Computed values

intermetallic Mn3NbAg8 (P3m1, #156), at 10 GPa; SOGGA; mean density of states in a window of roughly ±0.4 eV centred on E_F: 0.749 states/eV per atom; spin polarization ratio near the Fermi energy: -43.59 %; max. atomic spin moment m_s: 4.037 μ_B
lithium copper fluoride LiCu2F4 (Fd-3m, #227); DFT-PBEsol; mean density of states in a window of roughly ±0.4 eV centred on E_F: 0.847 states/eV per atom; spin polarization ratio near the Fermi energy: -82.79 %; max. atomic spin moment m_s: 0.424 μ_B
yttrium copper antimonide Y2Cu4Sb5 (I4/mmm, #139); DFT (r2SCAN); mean density of states in a window of roughly ±0.4 eV centred on E_F: 0.288 states/eV per atom
BN2Sc (P3m1, #156), constrained to the AlBN2 lattice; DFT (LDA); mean density of states in a window of roughly ±0.4 eV centred on E_F: 0.745 states/eV per atom